{"compound": "gaseous CrO2(OH)(OtBu)", "system": "name: (tert-butoxo)(hydroxo)dioxochromium", "method": "ωB97M-V//ωB97X-D3(BJ)", "energy of the relaxed anion relative to the anion at the neutral geometry [eV]": -0.79}